r2SCAN+rVV10 gives an Al atom (bonded to 3 C, and to O of the surface) of intact adsorbed AlEt3 on Si₃N₄(0001) (β phase, OH: 6.0 nm⁻², NH: 6.0 nm⁻²) (coverage 0.67 × 10¹⁴ cm⁻²) (remark: the surface is metastable, as it has a lower form) a smallest bonded Al–C distance of 1.97 angstrom, a maximum bond distance r_max(Al–C) of 2.00 angstrom, a distance from adsorbate Al to the bonded surface O atom of 1.98 angstrom and a z coordinate relative to the highest non-hydrogen atom of the slab without adsorbate of 1.9 angstrom.